compound; symmetry; system; theory; remark; result
trigonal SnPt2S4Se2; P3m1, #156; Sb_Sn, sublattice concentration 1/4; r2SCAN+D3(BJ); -; "a-axis length 3.640 Å; lattice constant c 16.48 Å; avg. dopant–NN distance (6 neighbors) 2.664 Å; relative variation of the volume per atom 0.432 %"
tetragonal lanthanum palladium oxide (La2PdO2); I4/mmm, #139; (100) face, 7.9 Å thick; HISS; -; ionization potential 2.80 eV
monoclinic Al2O3 (aluminium oxide); C2/c, #15; (001) face, 11.6 Å thick; r2SCAN; -; ionization potential 6.55 eV
triclinic SnGe2SiSeS7; P1, #1; -; HSE06; -; calculated band gap 3.38 eV
trigonal Y3PdNiCuAl3; P3, #143; V_Y^×, 27 atoms/cell; HSE06; -; mean density of states in a window of roughly ±0.4 eV centred on EF 0.536 states/eV per atom
Mg2Ga2AlVS6Se2; Cm; -; MVS; -; CBM effective mass 0.99 m₀
AgCu5Zn4; P4/mmm; -; r2SCAN; -; "a-axis length 2.955 Å; lattice constant c 14.68 Å; calculated density 8.899 g/cc; mean NN distance 2.532 Å; separation of the closest pair of atoms 2.500 Å"
Bi2Sb4SeTe8; Cm; -; PET-OMat-S+D3(BJ) (machine-learned potential); without LO-TO splitting; highest-frequency Γ mode without LO–TO splitting 161 cm⁻¹
Ta5Nb3C2N2; P3m1; neutral N vacancy (next to 6 Ta), 48-atom cell; PBEsol+DMFT; -; "long-time d-shell moment in the paramagnet (maximum over sites) 0.083 μ_B; instantaneous d-shell moment (maximum over sites) 1.690 μ_B"
monoclinic AuPS2; Pm, #6; free-standing 2D crystal, 1-layer; MS-PBEl; -; calculated band gap 1.16 eV
tetragonal lanthanum silver copper arsenide (La2AgCu3As4); P-4m2, #115; O_i^×, 30-atom supercell, referenced to the pure elements; r2SCAN+D3(BJ)-ATM; -; formation energy -2.14 eV
tetragonal rubidium magnesium silver telluride (RbMgAgTe2); I-4m2, #119; (100) face, 6.7 Å thick; HSE06; -; ionization potential 4.09 eV
monoclinic TaGaOCl4; C2, #5; -; r2SCAN; -; CBM effective mass 1.15 m₀
tetragonal Ti4Pd intermetallic; I4/mmm, #139; -; r2SCAN; -; volume 16.5 Å^3/atom
hexagonal barium aluminum germanide (BaAlGe); P6_3/mmc, #194; -; r2SCAN; -; mean density of states in a window of roughly ±0.4 eV centred on EF 0.456 states/eV per atom
hexagonal Hf2Mn3Ga intermetallic; P6_3/mmc, #194; (10-10) face, 8.5 Å thick; HSEsol; -; calculated band gap 0.00 eV